Calculated properties

formula	system	functional	remark	result
MgAl₂O₄ (amorphous)	one H2 molecule, at one cell's bottleneck, in a ring of 4 Al and 4 O atoms, centred 1.66 Å from the nearest atom of the undisturbed glass, closest contact H to O 1.93 Å	transition-state theory on r2SCAN+rVV10	not checked against measurements; a learned potential made the glass; bonds of the glass change; a lower path may be missing; uncertain by an order of magnitude or more; a real film may be far more permeable	log10 of that cell's dilute-gas permeability in mol/(m s Pa) at 25 °C -53.6; log10 of that cell's dilute-gas permeability in mol/(m s Pa) at 200 °C -38.9; log10 of that cell's dilute-gas permeability in mol/(m s Pa) at 400 °C -31.5
amorphous TiSi2O6	one H2O molecule, at one cell's bottleneck, in a ring of 4 Ti, 5 Si and 9 O atoms, centred 1.92 Å from the nearest atom of the undisturbed glass, closest contact H to O 2.21 Å	transition-state theory on r2SCAN+rVV10	not checked against measurements; a learned potential made the glass; a lower path may be missing; uncertain by an order of magnitude or more; a real film may be far more permeable	log10 of that cell's dilute-gas permeability in mol/(m s Pa) at 200 °C -15.4; log10 of that cell's dilute-gas permeability in mol/(m s Pa) at 400 °C -15.4; log10 of that cell's dilute-gas permeability in mol/(m s Pa) at 900 °C -15.2